Calculated properties

[GGA-PBE] Ti2CN [Pmm2], ε_[010] = -0.8%, uniaxial: DOS within ~0.2 eV of EF = 0.741 states/eV per atom, mean Fermi speed = 2.318 10⁵ m/s, strain energy Es = 0.743 meV/atom, σ (uniaxial, tension positive) = -3.150 GPa
[WC+SOC] B2 RuAl [Pm-3m]: DOS within ~0.2 eV of EF = 0.770 states/eV per atom, mean Fermi speed = 5.592 10⁵ m/s
[r²SCAN] Mn3Co3Pt2 [P4mm], +2% biaxial strain in the (001) plane, other dimensions held (remark: not the ground state): DOS within ~0.2 eV of EF = 0.565 states/eV per atom, spin polarisation in the vicinity of the Fermi level = -41.62 %, highest spin moment of any atom = 3.942 μB, average in-plane normal stress (+ tensile, − compressive) = 6.249 GPa
[r²SCAN] LiNiLa [P-62m], -3.6% [0001] uniaxial strain, lateral dimensions fixed: DOS within ~0.2 eV of EF = 0.595 states/eV per atom
[PW91] rhenium ditelluride (ReTe2), two-dimensional crystal: DOS within ~0.2 eV of EF = 0.703 states/eV per atom
[GGA-PBEsol] Mn2PdCo3 [P3m1]: DOS within ~0.2 eV of EF = 1.280 states/eV per atom, spin polarisation in the vicinity of the Fermi level = -34.58 %, highest spin moment of any atom = 1.720 μB
[GGA-PBE] HgPbS2 [R-3m], in the CdHgS2 lattice: DOS within ~0.2 eV of EF = 0.168 states/eV per atom, mean Fermi speed = 5.298 10⁵ m/s
[GGA-PBEsol] Zr2HfN3 [Immm]: DOS within ~0.2 eV of EF = 0.318 states/eV per atom, GH = 162.7 GPa, Hill Young's modulus EH = 407.5 GPa, Poisson's ratio from the Hill-averaged bulk and shear moduli = 0.252, longitudinal wave velocity of the polycrystalline aggregate = 7.167 km s⁻¹, transverse sound velocity vt of the polycrystalline aggregate = 4.125 km s⁻¹
[GGA-PBEsol] PtCr3 [P63/mmc]: DOS within ~0.2 eV of EF = 1.182 states/eV per atom, energy per atom referenced to the Pm-3n structure = 14.85 meV/atom
[GGA-PBE] Al2Ga2N3As [P3m1], applied [0001]–[1-100] shear of +3.6% (remark: doubtful: the average over energy may be far from the value at the Fermi level itself, and can even change the other way): DOS within ~0.2 eV of EF = 0.114 states/eV per atom
[GGA-PBE] CoZnTe2 [R3m], +3% uniaxial strain along [1-100]: DOS within ~0.2 eV of EF = 0.526 states/eV per atom, mean Fermi speed = 3.526 10⁵ m/s, spin polarisation in the vicinity of the Fermi level = -10.84 %, highest spin moment of any atom = 1.756 μB
[r²SCAN] titanium monosilicide (TiSi) [Cmmm], biaxial ε∥ = +2.25%, (001) plane: DOS within ~0.2 eV of EF = 0.537 states/eV per atom, strain energy Es = 9.863 meV/atom, average in-plane normal stress (+ tensile, − compressive) = 4.610 GPa
[GGA-PBE] AgW [Pm-3m]: DOS within ~0.2 eV of EF = 1.260 states/eV per atom, mean Fermi speed = 3.755 10⁵ m/s
[DFT-LDA] Cu3GeO4 [Cm], on the lattice of Sn3GeO4: DOS within ~0.2 eV of EF = 0.752 states/eV per atom, highest spin moment of any atom = 0.000 μB
[GGA-PBEsol] rocksalt lanthanum monoselenide: DOS within ~0.2 eV of EF = 0.586 states/eV per atom, mean Fermi speed = 6.997 10⁵ m/s
[GGA-PBEsol] TiZrGe2Si2 [F222]: DOS within ~0.2 eV of EF = 0.367 states/eV per atom